PET-OMat-S (machine-learned potential) gives the TaNb2O6 (001) surface (space group P42/mnm) (film thickness 4.4 Å) a surface energy σ of 1.34 J m-2.
PBEsol predicts that Zn2Hg2SSe3 (space group Cm) has a computed energy band gap of 0.00 eV.
r²SCAN+SOC predicts that the full-Heusler VRu2Ga (110) surface (film thickness 8.4 Å) has a density of electronic states g(E) within roughly 0.2 eV on either side of the Fermi level of 0.609 states/eV per atom.
N12 predicts that a substitutional Se impurity at the I site (Se_I) (site 2 of 4) in MoI3 (space group Pmmn) (sublattice concentration 1/24) (remark: doubtful: it includes the strain energy of another functional's geometry) has a substitution energy of 0.10 eV.
r2SCAN predicts that MgCu2TiS4 (space group I-4) has an E_form of -1.08 eV/atom.
PET-OMat-S (machine-learned potential) predicts that a neutral P-on-Se antisite (P_Se) (6-fold site) in Zr5P2Se4 (space group C2/m) (33-atom simulation cell, with respect to the elemental phases) (remark: doubtful: it includes the strain energy of another functional's geometry) has a formation energy of -0.24 eV.
HSE06 predicts that a neutral Cu interstitial in CdHgTe2 (space group P3121) (36-atom cell) has a computed widest band gap in the vicinity of the Fermi level of 1.127 eV and a computed gap between the highest occupied and lowest unoccupied levels of 0.000 eV.
DD-r²SCANH gives a substitutional Te impurity at the Br site (Te_Br) in NbOCl2Br (space group C2) (sublattice concentration 1/6) a computed widest band gap in the vicinity of the Fermi level of 2.064 eV, a computed gap between the highest occupied and lowest unoccupied levels of 2.064 eV, a net spin magnetisation per cell of 1 Bohr magnetons and a highest spin moment of any atom of 0.629 Bohr magnetons.
PBEsol+SOC gives the Ta2PtPd4 (100) surface (space group C2/m) (film thickness 8.9 Å) a density of electronic states g(E) within roughly 0.2 eV on either side of the Fermi level of 0.654 states/eV per atom.
WC predicts that the (001) surface of ScSeS (space group C2/m) (5.0 Å film) has an electron affinity of 4.07 eV.
HSE06 gives the (100) surface of YVO3 (space group Pnma) (5.6 Å film) a highest spin moment of any atom of 1.548 Bohr magnetons.
r2SCAN gives the Cd2HgO3 (010) surface (space group Imm2) (film thickness 10.8 Å) an electron affinity of 5.50 eV.
SevenNet-l3i5 (machine-learned potential) gives BaNi3Ga2 (space group P-1) (remark: doubtful; without LO-TO splitting) a highest Γ-point phonon frequency of 262 cm⁻¹.
r2SCAN gives a substitutional Hf impurity at the W site (Hf_W) in NbWCr2 (space group P4/mmm) (sublattice concentration 1/8) an a-axis length of 4.323 angstrom, a length of lattice vector c of 3.055 angstrom, a mean dopant–neighbour distance over the 8 closest atoms of 2.706 angstrom and a relative change in mean atomic volume of 1.046 %.
r²SCAN+D3(BJ)-ATM predicts that Ca4Zn3In (space group I4/mmm) has an E_form of -0.32 eV/atom.
GW (G₀W₀@r²SCAN) gives KTaO3 (space group C2/m) a computed widest band gap in the vicinity of the Fermi level of 6.384 eV and a computed gap between the highest occupied and lowest unoccupied levels of 6.384 eV. In the lab, KTaO3 (perovskite, Pm-3m) shows a band gap of 3.5 eV.
PBEsol predicts that a substitutional In impurity at the Cd site (In_Cd) (site 1 of 3) in ordered Cd0.375Hg0.625Se (space group Pm) (sublattice concentration 1/6) has a substitution energy of 0.34 eV.
r2SCAN gives a neutral Cr-on-Mg antisite (Cr_Mg) (next to 1 Cr, 1 Ga and 10 Mg) in Mg14CrGa (space group P-6m2) (32 atoms/cell) a density of electronic states g(E) within roughly 0.4 eV on either side of the Fermi level of 0.359 states/eV per atom, a spin polarisation of the electronic states near the Fermi level of -6.28 %, a net spin magnetisation per cell of 12.59 Bohr magnetons and a highest spin moment of any atom of 4.219 Bohr magnetons.
PBEsol gives a substitutional Se impurity at the Te site (Se_Te) in Pt2Bi3Te (space group P-3) (sublattice concentration 1/6) a density of electronic states g(E) within roughly 0.4 eV on either side of the Fermi level of 0.450 states/eV per atom.
r2SCAN gives neutral O at an interstitial site (O_i) in Zr4SnPN2 (space group P-6m2) (32 atoms/cell) a density of electronic states g(E) within roughly 0.4 eV on either side of the Fermi level of 0.334 states/eV per atom.
HSE06 predicts that neutral O at an interstitial site (O_i) in ordered Hf0.2Zr0.8C (space group C2/m) (30 atoms/cell) has a density of electronic states g(E) within roughly 0.4 eV on either side of the Fermi level of 0.117 states/eV per atom.
PBEsol gives a neutral Pt-site vacancy (V_Pt) (site 1 of 4) in Pt9CuZn2 (space group P4/mmm) (48-atom simulation cell, with respect to the elemental phases) (remark: doubtful) a formation energy of 1.75 eV.
HISS gives the KGaSe2 (001) surface (space group C2/c) (film thickness 10.7 Å) (remark: doubtful: it includes the strain energy of another functional's geometry) a surface energy σ of 0.32 J m-2.
r2SCAN predicts that the (110) surface of HfTa2Mn3 (space group P4/mmm) (8.6 Å film) (remark: doubtful) has a density of electronic states g(E) within roughly 0.2 eV on either side of the Fermi level of 0.706 states/eV per atom.